Calculated properties

rock salt MgO, complex formed by titanium replacing magnesium and an oxygen vacancy, charge +1, spin 1/2, about C2v symmetry, nucleus: Mg with 5 O at 2.06 to 2.14 Å, 3.0 Å from the atom with the most spin, mean of 2 alike / HSE (remark: the isotropic part lacks core polarization) / ²⁵Mg HFC principal component A_ii (smallest in magnitude) 1.23 MHz / magnesium-25 hyperfine interaction along the principal axis of second-strongest coupling 1.73 MHz / ²⁵Mg principal hyperfine coupling constant of largest magnitude 1.98 MHz